When the band of the antisymmetric C-H stretch of CH2 bonded to C and Si (mixed with the antisymmetric C-H stretch of CH2 bonded to two C; one mode per cell) at the reacting site after the step Si-H* + Si(nPr)Cl3 → Si-Si(nPr)Cl2* + HCl on H–Si(100)(2×1) with one Si–H bond per dimer atom (cell area 1.2 nm²) is calculated with GGA-PBEsol (remark: the product may have lower forms), the mean length of the stretching bonds is 1.108 Å.
We ran r2SCAN+rVV10 on the band of the O-H stretch of OH bonded to Si (3 modes per cell) at the reacting site before the step O-H* + MoOCl4 → O-MoOCl3* + HCl on α-cristobalite SiO$_2$(101) surface with 4.9 single silanol groups per nm² (cell area 1.6 nm²) and found that its mean length of the stretching bonds is 0.964 Å and its Cartesian force constant between the bond's two atoms (along the bond) is 48.9 eV/Å².